r²SCAN+rVV10 predicts that GeNa2S3 [P21/c] has a calculated energy gap of 3.04 eV.

r2SCAN gives the Al2GaTi(111) surface [P4/mmm] a work function Φ of 4.38 eV.